DFT results

- Au2O3 [Fdd2], (010) surface, 6.4 Å film: GGA-PBEsol surface energy 1.30 J/m2
- AgBa$_{2}$Sb(110) slab [Fm$\bar{3}$m, cubic], 11.6 Å film: PET-OMAD-S (machine-learned potential) surface energy 0.42 J/m2
- Cd$_{3}$MgS$_{2}$Te$_{2}$(11$\bar{2}$0) slab [R3m, rhombohedral], 8.7 Å film: r²SCAN (remark: doubtful: it includes the strain energy of another functional's geometry) surface energy 0.29 J/m2
- wurtzite InSb [P63mc], (10-10) surface, 8.1 Å film: MACE-MPA-0 (machine-learned potential) surface energy 0.36 J/m2